DFT results

H$_{6}$Li$_{2}$MgZn (R3, rhombohedral) / DFT-r2SCAN (remark: doubtful: the cell and its end members may not have kept one structure) / E$_{mix}$ (ref. LiMgH$_{3}$ and LiZnH$_{3}$, both R3c): 19.50 meV/atom